Simulation summary

Cu diffusion along the Al(111)/N-terminated TiN(111) coincidence interface, 13:12 surface unit cells, twist angle 16.1°, in-plane strain in TiN of -1.7% and -1.7% / r²SCAN (remark: this method missed its lab check; an idealized interface; the clean interface may be only metastable) / energy of the segregated solute minus that at its most stable site in bulk Al -0.25 eV